Calculated properties

| formula | space group | system | theory | remark | result |
|---|---|---|---|---|---|
| ScZrIn (100) surface | I4mm | 4.9 Å slab | LDA | doubtful: it includes the strain energy of another functional's geometry | surface energy σ 1.77 J/m^2 |
| Y4PtIn3 | P4/mmm | Au incorporated on the Pt sublattice (Au_Pt), 1/4 substitution | PBEsol | - | average DOS within approximately ±0.4 eV of the Fermi level 0.627 states/eV per atom |
| TiCu4ZnAl2 | P4/mmm | Li incorporated on the Zn sublattice (Li_Zn), 1/4 substitution | SG4 | doubtful: it includes the strain energy of another functional's geometry | substitution energy E_sub -0.14 eV |
| fergusonite LaNbO4 | C2/c | Ga incorporated on the Nb sublattice (Ga_Nb), 1/4 substitution | BEEF-vdW | - | total magnetization of the cell 2 μ_B; largest local magnetic moment (spin contribution) 0.550 μ_B |